When Si2H6 on amorphous SiO2 with 4.1 OH/nm² (undissociated, 0.69 molecules/nm²) is calculated with r2SCAN+rVV10 (remark: one small patch, and a learned potential made the glass; the surface is metastable, as it has a lower form), the minimum non-bonding H···H separation, adsorbate to surface is 1.79 Å, the largest Si-H bond length change, adsorbed minus free molecule is 0.009 Å and the largest Δd(Si-Si) on adsorption is 0.007 Å.
We ran r2SCAN+rVV10 on HCOOH on 1 ML H-capped 4H-SiC(0001) (one H atop each top Si) (undissociated, 1.02 molecules/nm²) and found that its minimum non-bonding H···H separation, adsorbate to surface is 1.97 Å, its largest C-O bond length change, adsorbed minus free molecule is -0.004 Å, its largest O-H bond length change, adsorbed minus free molecule is 0.003 Å and its largest C-H bond length change, adsorbed minus free molecule is 0.001 Å.
We ran r2SCAN+rVV10 on EtSH adsorbed on Si(111), with one H on each top Si atom (coverage 0.87 per nm², intact) and found that its minimum non-bonding H···H separation, adsorbate to surface is 2.31 Å.
When HNEtMe adsorbed on TiN(111), with a full layer of NH in the places of the next N (undissociated, 1.08 molecules/nm²) is calculated with r2SCAN+rVV10 (remark: an idealized termination), the minimum non-bonding H···H separation, adsorbate to surface is 2.00 Å.
We ran r2SCAN+rVV10 on (benzene)(1,3-cyclohexadiene)ruthenium adsorbed on β-Si3N4(0001) with 6.0 F and 6.0 NH per nm² (undissociated, 0.67 molecules/nm²) and found that its minimum non-bonding H···H separation, adsorbate to surface is 2.06 Å, its largest Ru-C bond length change, adsorbed minus free molecule is 0.041 Å and its largest Δd(C-C) on adsorption is 0.010 Å.
When SiMe3(NMe2) adsorbed on AlN(0001), with NH2 on three in four of the top Al atoms and NH3 on the rest (undissociated, 1.00 molecules/nm²) is calculated with r2SCAN+rVV10 (remark: the slab has an unscreened polarization field), the minimum non-bonding H···H separation, adsorbate to surface is 2.12 Å, the largest Si-N bond length change, adsorbed minus free molecule is 0.022 Å, the largest C-N bond length change, adsorbed minus free molecule is 0.012 Å and the largest Si-C bond length change, adsorbed minus free molecule is -0.011 Å.
We ran r2SCAN+rVV10 on HCl adsorbed on diamond(100)-(2×1), with one H on each dimer atom (coverage 0.99 per nm², intact) and found that its minimum non-bonding H···H separation, adsorbate to surface is 2.15 Å and its largest Cl-H bond length change, adsorbed minus free molecule is 0.006 Å.